crystal & space group & functional & result \\
\hline
Rh2O3(II)-type gallia & - & DFT-HSE06 & lowest ω_opt(Γ) (< 0 if imaginary) 137.9 cm^-1 \\
Zn4STe3 & Pmm2 & DFT-r2SCAN & calculated Eg 1.42 eV \\
PtPd2 & I4/mmm & PET-OMAD-S (machine-learned potential) & Hill shear modulus 48.24 GPa; E_VRH 135.1 GPa; elastic tensor component C11 320.0 GPa; elastic tensor component C12 154.8 GPa; elastic tensor component C13 204.0 GPa; elastic tensor component C33 259.1 GPa \\
In4P3As & R-3m & MACE-MPA-0 (machine-learned potential) & B0 75 GPa \\